DFT results

wz-GaN with a cation-site Yb concentration of 16.7%, zero external stress, random alloy modelled by one Ga40Yb8N48 SQS; DFT-PBEsol (remark: not checked against measurements); longitudinal sound speed along c at open circuit 6.49 km/s
wurtzite AlN with Zn on 25% of the cation sites and Zr on 25% of the cation sites, stress-free, one quasi-random Al24Zn12Zr12N48 cell; DFT-HSE06; longitudinal sound speed along c at open circuit 7.25 km/s
wz-AlN with a cation-site Sc concentration of 41.7%, (0001) film, -2% biaxial strain, one Al28Sc20N48 SQS; DFT (LDA) (remark: not checked against measurements); longitudinal sound speed along c at open circuit 8.35 km/s
wurtzite AlN alloyed with Zn and Ti at 16.7% and 16.7% of the cation sites, respectively, (0001) film, -2% biaxial strain, one Al32Zn8Ti8N48 SQS; DFT-r2SCAN (remark: not checked against measurements); longitudinal sound speed along c at open circuit 9.58 km/s
wurtzite Al0.75Sc0.25N alloyed with Ca and Zr at 4.17% and 4.17% of the cation sites, respectively, zero external stress, random alloy modelled by one Al32Sc12Zr2Ca2N48 SQS; r²SCAN+rVV10; longitudinal sound speed along c at open circuit 8.86 km/s
wurtzite-type AlN substituted with magnesium on 18.8% of the cation sites and compensating nitrogen vacancies on 6.25% of the nitrogen sites, zero external stress, random alloy modelled by one Al39Mg9N45 SQS; DFT-PBEsol; longitudinal sound speed along c at open circuit 9.38 km/s
wurtzite GaN with Y on 16.7% of the cation sites, (0001) film at 0% biaxial strain, one quasi-random Ga40Y8N48 cell; DFT-r2SCAN (remark: not checked against measurements); longitudinal sound speed along c at open circuit 7.12 km/s
wz-GaN with a cation-site In concentration of 8.33%, (0001) film, -3% biaxial strain, one Ga44In4N48 SQS; DFT-r2SCAN (remark: not checked against measurements); longitudinal sound speed along c at open circuit 8.27 km/s
wz-GaN with a cation-site B concentration of 4.17%, zero external stress, random alloy modelled by one Ga46B2N48 SQS; r²SCAN+rVV10 (remark: not checked against measurements); longitudinal sound speed along c at open circuit 8.29 km/s
wz-GaN with a cation-site La concentration of 33.3%, (0001) film, +1% biaxial strain, one Ga32La16N48 SQS; DFT-PBEsol (remark: not checked against measurements); longitudinal sound speed along c at open circuit 5.63 km/s
wz-AlN with a cation-site Sc concentration of 20.8%, zero external stress, random alloy modelled by one Al38Sc10N48 SQS; DFT (LDA); longitudinal sound speed along c at open circuit 9.42 km/s
wurtzite AlN alloyed with Mg and Zr at 8.33% and 8.33% of the cation sites, respectively, (0001) film, -1% biaxial strain, one Al40Mg4Zr4N48 SQS; DFT (LDA) (remark: not checked against measurements); longitudinal sound speed along c at open circuit 9.86 km/s
wurtzite AlN with Ca on 8.33% of the cation sites and Ti on 8.33% of the cation sites, (0001) film at +2% biaxial strain, one quasi-random Al40Ca4Ti4N48 cell; DFT (LDA) (remark: not checked against measurements); longitudinal sound speed along c at open circuit 9.23 km/s
wurtzite AlN alloyed with Mg and Zr at 25% and 25% of the cation sites, respectively, zero external stress, random alloy modelled by one Al24Mg12Zr12N48 SQS; r²SCAN+rVV10; longitudinal sound speed along c at open circuit 7.80 km/s
wurtzite GaN alloyed with Mg and Hf at 8.33% and 8.33% of the cation sites, respectively, (0001) film, -2% biaxial strain, one Ga40Mg4Hf4N48 SQS; DFT-PBEsol (remark: not checked against measurements); longitudinal sound speed along c at open circuit 7.37 km/s
wurtzite GaN with Zn on 12.5% of the cation sites and Mo on 4.17% of the cation sites, stress-free, one quasi-random Ga40Zn6Mo2N48 cell; DFT-HSE06 (remark: not checked against measurements); longitudinal sound speed along c at open circuit 7.58 km/s
wz-AlN with a cation-site Sc concentration of 33.3%, (0001) film, +1% biaxial strain, one Al32Sc16N48 SQS; DFT-r2SCAN (remark: not checked against measurements); longitudinal sound speed along c at open circuit 8.68 km/s
wurtzite GaN with Sc on 29.2% of the cation sites, stress-free, one quasi-random Ga34Sc14N48 cell; r²SCAN+rVV10 (remark: not checked against measurements); longitudinal sound speed along c at open circuit 7.29 km/s
wurtzite ZnO with Be on 8.33% of the cation sites, stress-free, one quasi-random Zn44Be4O48 cell; r²SCAN+rVV10 (remark: not checked against measurements); longitudinal sound speed along c at open circuit 6.69 km/s
wz-GaN with a cation-site Y concentration of 16.7%, zero external stress, random alloy modelled by one Ga40Y8N48 SQS; r²SCAN+rVV10 (remark: not checked against measurements); longitudinal sound speed along c at open circuit 7.14 km/s
wurtzite AlN alloyed with Mg and Ta at 16.7% and 8.33% of the cation sites, respectively, (0001) film, +3% biaxial strain, one Al36Mg8Ta4N48 SQS; DFT (LDA) (remark: not checked against measurements); longitudinal sound speed along c at open circuit 7.99 km/s
wurtzite Al0.75Sc0.25N with Gd on 4.17% of the cation sites, stress-free, one quasi-random Al34Sc12Gd2N48 cell; r²SCAN+rVV10; longitudinal sound speed along c at open circuit 8.85 km/s
AlN (wurtzite), Zr content 6.25% of cation sites, compensating cation vacancies 2.08% of cation sites, (0001) film, -2% biaxial strain, one Al44Zr3N48 SQS; DFT (LDA) (remark: not checked against measurements); longitudinal sound speed along c at open circuit 10.33 km/s
wz-GaN with a cation-site Sc concentration of 25%, (0001) film, -3% biaxial strain, one Ga36Sc12N48 SQS; r²SCAN+rVV10 (remark: not checked against measurements); longitudinal sound speed along c at open circuit 7.90 km/s